CsRb3H4 (Pm-3m) was studied in r2SCAN meta-GGA, where its computed band gap equals 2.9 eV.